Ba4GeAs in P4/mmm, No. 123 by HSE06 => atomic volume 41.8 Å³/atom